| crystal | space group | functional | remark | energy relative to the composition-weighted average of NaTaO3 and NaTaS3 in their Pm-3m forms [meV/atom] |
|---|---|---|---|---|
| TaNaS2O | P4/mmm | SevenNet-l3i5 (machine-learned potential) | doubtful: the cell and its end members may not have kept one structure | 8.813 |